DFT results

r2SCAN meta-GGA gives SrAuScS3 (P21/m) a reflectance (450 nm) of 25 %, a reflectance (550 nm) of 23 %, a reflectance (633 nm) of 24 % and a reflectance (650 nm) of 24 %.
r2SCAN meta-GGA gives Ta2Pd9Zn (P4/mmm) a reflectance (450 nm) of 61 %, a reflectance (550 nm) of 65 %, a reflectance (633 nm) of 61 % and a reflectance (650 nm) of 60 %.
r2SCAN meta-GGA gives the La-In-Bi compound La<sub>6</sub>InBi (P4/mmm) a reflectance (450 nm) of 52 %, a reflectance (550 nm) of 59 %, a reflectance (633 nm) of 66 % and a reflectance (650 nm) of 67 %.
r2SCAN meta-GGA predicts that the iron gallium silicide Fe<sub>6</sub>GaSi (P4/mmm) has a reflectance (450 nm) of 54 %, a reflectance (550 nm) of 65 %, a reflectance (633 nm) of 68 % and a reflectance (650 nm) of 67 %.